Computed values

La6TcBr10 (P-1, no. 2)
functional: r²SCAN+rVV10
nearest-neighbour La–Tc distance: 2.79 Å
nearest-neighbour La–Br distance: 2.96 Å

Tl2Ag2NpSe4 (C2/m, no. 12)
functional: r²SCAN+rVV10
nearest-neighbour Ag–Se distance: 2.61 Å
nearest-neighbour Np–Se distance: 2.85 Å
nearest-neighbour Tl–Se distance: 3.28 Å

CoSb2 (Pnnm, no. 58)
functional: DFT (r2SCAN)
nearest-neighbour Co–Sb distance: 2.55 Å

C16H10N4O4PbS2 (P2/c, no. 13)
functional: r²SCAN+rVV10
nearest-neighbour N–H distance: 1.02 Å
nearest-neighbour C–H distance: 1.08 Å
nearest-neighbour C–O distance: 1.27 Å
nearest-neighbour C–N distance: 1.32 Å
minimum C–C interatomic distance: 1.38 Å
nearest-neighbour C–S distance: 1.74 Å

Sr4PtI4 (C2/m, no. 12)
functional: r²SCAN+rVV10
nearest-neighbour Sr–Pt distance: 2.98 Å
nearest-neighbour Sr–I distance: 3.34 Å

Zr3InN (Cmcm, no. 63)
functional: DFT (r2SCAN)
nearest-neighbour Zr–N distance: 2.25 Å
nearest-neighbour Zr–In distance: 3.02 Å

Y4AlTeSe2 (P2/m, no. 10)
functional: r²SCAN+rVV10
nearest-neighbour Y–Se distance: 2.87 Å
nearest-neighbour Y–Al distance: 2.91 Å
nearest-neighbour Y–Te distance: 3.04 Å

Bi2TeSeBr2 (P3m1, no. 156)
functional: r²SCAN+rVV10
nearest-neighbour Bi–Se distance: 2.85 Å
nearest-neighbour Bi–Te distance: 3.01 Å
nearest-neighbour Bi–Br distance: 3.08 Å

Ba4Zn2Si21 (Ama2, no. 40)
functional: DFT (r2SCAN)
minimum Si–Si interatomic distance: 2.32 Å
nearest-neighbour Zn–Si distance: 2.44 Å
nearest-neighbour Ba–Si distance: 3.32 Å

InTiTe2 (R3m, no. 160)
functional: r²SCAN+rVV10
nearest-neighbour Ti–Te distance: 2.81 Å
nearest-neighbour In–Te distance: 3.30 Å

Tl2PdF4 (I4/mmm, no. 139)
functional: DFT (r2SCAN)
nearest-neighbour Pd–F distance: 2.15 Å
nearest-neighbour Tl–F distance: 2.67 Å

BaCa2Mg2In2 (R-3m, no. 166)
functional: DFT (r2SCAN)
nearest-neighbour Mg–In distance: 2.97 Å
nearest-neighbour Ca–In distance: 3.29 Å
nearest-neighbour Ba–Mg distance: 3.88 Å

In2SnSe5 (P1, no. 1)
functional: r²SCAN+rVV10
nearest-neighbour In–Se distance: 2.49 Å
nearest-neighbour Sn–Se distance: 2.49 Å

Pb2ZnCoO6 (R3, no. 146)
functional: r²SCAN+U
nearest-neighbour Zn–O distance: 2.03 Å
nearest-neighbour Co–O distance: 2.04 Å
nearest-neighbour Pb–O distance: 2.14 Å

CsK2Sr2Cl7 (C2/m)
functional: r²SCAN+rVV10
nearest-neighbour Sr–Cl distance: 2.79 Å
nearest-neighbour K–Cl distance: 2.98 Å
nearest-neighbour Cs–Cl distance: 3.84 Å

KV4O10 (Cm)
functional: r²SCAN+U
nearest-neighbour V–O distance: 1.58 Å
nearest-neighbour K–O distance: 2.74 Å